DFT results

compound & system & theory & remark & relative energy (polar Pca2_1 film = 0) [meV per formula unit] \\
\hline
antipolar orthorhombic (Pbca) HfO2 with La on 6.25% of the cation sites and compensating vacancies on 1.56% of the O sites & clamped to the polar phase's (111) plane at -3% biaxial strain, in its own lowest orientation, one quasi-random Hf30La2O63 cell & LDA & not checked against measurements & -4.7 \\